| compound | case | theory | pre-reaction HOMO level of the slab relative to E_vac [eV] | energy of the slab's lowest unoccupied state relative to the vacuum level before reaction [eV] | Δμz per cell at the TS relative to the surface before reaction (z along the outward normal) [e Å] |
|---|---|---|---|---|---|
| low-cristobalite SiO2(101) carrying 4.9 single (Q³) SiOH groups per 100 Å² | reaction O-Al(OH)(OiPr)* + H2O → O-Al(OH)2* + iPrOH (co-reactant's ligand exchange; following O-H* + AlMe2(OiPr) → O-AlMe(OiPr)* + CH4 and then O-AlMe(OiPr)* + H2O → O-Al(OH)(OiPr)* + CH4; the grafted Al is bonded to one O and one OH of the surface), calculated in a cell of 1.63 square nanometers | r2SCAN+rVV10 | -6.87 | -1.35 | 0.10 |